Computed values

* Nb3V3Mo6Si4 [P1]: PET-MAD-S 1.6 (machine-learned potential) E_form -0.43 eV per atom
* Ag₃Sn [I4/mmm, No. 139]: HSE06 (remark: doubtful: it includes the strain energy of another functional's geometry) E_form -0.01 eV per atom [lab value: Ag3Sn (Pmmn): formation enthalpy = -16.8 kJ/mol (298 K)]
* GaAl₂P₂Sb [I4̄m2, No. 119]: PBEsol E_form -0.31 eV per atom
* Ba6Mg6AsP5H6 [P31m]: HSE06 E_form -0.91 eV per atom